Simulation summary

RuAuF6 in R-3
functional: r2SCAN+rVV10
remark: not the ground state
heat of formation: -1.6 eV/atom

Ti2Nb2CN2 in Imm2
functional: HSE06 hybrid DFT
heat of formation: -1.2 eV/atom

WTiHfN3 in I4mm
functional: SG4
heat of formation: -1.2 eV/atom

AlB2P2Sb in P3m1
functional: SevenNet-l3i5 (machine-learned potential)
heat of formation: 0.0 eV/atom

Al3Cu2La in P6/mmm
functional: DFT (PBEsol)
heat of formation: -0.4 eV/atom

HfTa2Zr3N6 in P-6m2
functional: optB86b-vdW
heat of formation: -1.7 eV/atom

CdHgBe2Te4 in P3m1
functional: HSE06 hybrid DFT
heat of formation: -0.4 eV/atom

Sc2O2Se in P-3m1
functional: DFT (PBEsol)
remark: doubtful
heat of formation: -3.0 eV/atom

GaSc3InN5 in Imm2
functional: HSE06 hybrid DFT
heat of formation: -1.2 eV/atom

Nb4V2C3 in P-3m1
functional: PET-OMAD-S (machine-learned potential)
heat of formation: -0.5 eV/atom

AlZnAu4Zr2 in P-3m1
functional: r2SCAN meta-GGA
heat of formation: -0.6 eV/atom

InPd2Pt in P4/mmm
functional: r2SCAN meta-GGA
heat of formation: -0.5 eV/atom

Bi2Rh2SeS in P2_1
functional: DFT (PBEsol)
heat of formation: -0.4 eV/atom

Mg2Sr3BaSb4 in Cm
functional: DFT-LDA
remark: doubtful: it includes the strain energy of another functional's geometry
heat of formation: -0.9 eV/atom

NaCuHgSnS4 in I-4
functional: AM05
heat of formation: -0.4 eV/atom

RhAgRb2H6 in P-3m1
functional: PET-MAD-S 1.6 (machine-learned potential)
heat of formation: -0.3 eV/atom

In2Ga3N4Sb in Imm2
functional: DFT-LDA
heat of formation: -0.3 eV/atom

PtLaAsO6 in P312
functional: OFR2
heat of formation: -1.8 eV/atom

TiNbRu6 in P4/mmm
functional: r2SCAN meta-GGA
remark: doubtful: it includes the strain energy of another functional's geometry
heat of formation: -0.1 eV/atom

Mn2MgSe2Te in Imm2
functional: HSE06 hybrid DFT
remark: not the ground state
heat of formation: -1.0 eV/atom

NiInF6 in R-3
functional: r2SCAN+rVV10
remark: doubtful: it includes the strain energy of another functional's geometry
heat of formation: -2.4 eV/atom

TiSi4TaC6 in P3m1
functional: PET-OMAD-S (machine-learned potential)
heat of formation: -0.1 eV/atom

NbTaAs4 in Cm
functional: SCAN
remark: doubtful: it includes the strain energy of another functional's geometry
heat of formation: -0.5 eV/atom

AlRu2Mn in R-3m
functional: PET-OMat-S (machine-learned potential)
heat of formation: -0.4 eV/atom

Ta2GeSi3 in P4mm
functional: DFT-LDA
heat of formation: -0.4 eV/atom

SrBa2S3 in P-3m1
functional: MS0
heat of formation: -2.3 eV/atom

HfMgF6 in C2/m
functional: RPA@r2SCAN
heat of formation: -3.9 eV/atom

Mg3GaO in Pm-3m
functional: r2SCAN meta-GGA
heat of formation: -1.1 eV/atom

Mg2Ba2Te3Se in Pm
functional: r2SCAN meta-GGA
heat of formation: -1.5 eV/atom

Mg2NH in R-3m
functional: vdW-DF3-opt1
heat of formation: -0.7 eV/atom

CuAu2NiIn in P3m1
functional: rev-vdW-DF2
remark: doubtful: it includes the strain energy of another functional's geometry
heat of formation: 0.1 eV/atom

V2WTaGe2 in P4mm
functional: RPA@r2SCAN
heat of formation: -0.2 eV/atom